Compound	Symmetry	Method	Result
Ba2P2Se6	P21/c	r2SCAN+rVV10	electron mass (at 21° from the normal to the bc plane) 0.99 m_e; electron mass (along b) 1.1 m_e; electron mass (at 21° from c) 1.3 m_e
monoclinic Ti2V3Al2	#12	r2SCAN	largest spin moment within a sphere 1.77 μB
tetragonal Ir2TiAl	#139	r2SCAN	bulk modulus 251 GPa
rhombohedral Co2ZnC	#166	r2SCAN	plasma frequency 2.82 eV; rms Fermi velocity 2.95 ×10⁵ m/s; resistivity times mean free path 19.0 ×10⁻¹⁶ Ω m²; lowest plasma frequency 2.08 eV; highest plasma frequency 3.12 eV; resistivity times mean free path along best axis 15.2 ×10⁻¹⁶ Ω m²
monoclinic ReH2Cl6	#15	HSE06	computed band gap 2.59 eV
rhombohedral barium orthotellurate (Ba3TeO6)	#148	r2SCAN	electron effective mass 0.55 m_e
monoclinic PbAl2Cl8	#15	HSE06	computed least direct gap 5.33 eV; computed band gap with spin-orbit coupling 4.48 eV; computed least direct gap with spin-orbit coupling 4.51 eV
hexagonal Zr6GeTe2	#189	r2SCAN	colour CIELAB (L*) 82; colour CIELAB (a*) 0.00; colour CIELAB (b*) 16; colour CIELAB (C*) 16
monoclinic KVS2	#15	r2SCAN+rVV10	electron effective mass 7.20 m_e
trigonal SrAgRhF6	#149	r2SCAN	mean Bader charge (Ag) 0.78 e; mean Bader charge (Sr) 1.76 e; mean Bader charge (Rh) 1.68 e; mean Bader charge (F) -0.70 e
trigonal Zr2PI2	#164	r2SCAN+rVV10	volume 26.6 Å³/atom
triclinic SrNb(BO3)2	#2	r2SCAN shifted to the HSE06 gap	computed onset above band gap 0.16 eV; onset of direct absorption at 10 per μm 5.76 eV; direct absorption at 589 nm 1.8 per μm; efficiency of an ideal solar cell 0.5 μm thick by direct absorption 10.3 %
La2Ir4GeSb3	P-4m2	r2SCAN	nearest neighbours (Ir–Ge) 2.56 Å; nearest neighbours (Ir–Sb) 2.56 Å; nearest neighbours (La–Ge) 3.39 Å
Rb3Ca2Br6F	I4/mmm	HSE06	computed band gap 5.41 eV
tetragonal ordered Ni3Sn0.5Ge0.5	#123	r2SCAN	states at the Fermi level per eV per atom of its element (Ni 3d) 0.62; states at the Fermi level per eV per atom of its element (Sn 5s) 0.009; states at the Fermi level per eV per atom of its element (Sn 5p) 0.061; states at the Fermi level per eV per atom of its element (Ge 4s) 0.001; states at the Fermi level per eV per atom of its element (Ge 4p) 0.060
triclinic PdTi2S6	#2	r2SCAN+rVV10	electron mass within layers 0.40 m_e; electron density of states mass 1.4 m_e; effective density of conduction states at 300 K 4.2e+19 per cm³; distance to the next conduction band 0.23 eV; hole mass 1.0 m_e; hole mass within layers 0.67 m_e
Sr2Ca2Pt3	R-3m	r2SCAN	computed band gap 0.00 eV
orthorhombic HfTi6In5	#71	r2SCAN	computed band gap 0.00 eV
triclinic C13H8Co2MoO7	#2	r2SCAN + spin-orbit coupling	valence spin splitting 0.00 meV; valence spin splitting coefficient α 0.00 eV Å; conduction spin splitting 0.00 meV; conduction spin splitting coefficient α 0.00 eV Å
orthorhombic ZrTiCuZn	#28	r2SCAN	quadrupole coupling size (Ti) 8.17 MHz; highest NQR line (Ti) 1.75 MHz; field gradient Vzz (Cu) 0.81 ×10²¹ V/m²; field gradient's asymmetry (Cu) 0.39; quadrupole coupling size (Cu) 4.31 MHz; highest NQR line (Cu) 2.21 MHz
orthorhombic Ca2RhIrZn	#44	r2SCAN	log moment slope with log volume 5.31; hydrostatic bulk modulus 81.2 GPa
tetragonal AgTeOF3	#86	r2SCAN	electrons per atom (filled shells, O 2p) 4.9; band centre from the valence band top (filled shells, O 2p) -3.65 eV; electrons per atom (filled shells, F 2p) 5.6; band centre from the valence band top (filled shells, F 2p) -4.38 eV
rhombohedral rubidium hexabromouranate(V) (RbUBr6)	#148	r2SCAN+rVV10	mean Bader charge (Rb) 0.89 e; mean Bader charge (U) 2.26 e; mean Bader charge (Br) -0.53 e
ZnCoF4	C2/c	r2SCAN+U	elastic constant (C46) 4.2 GPa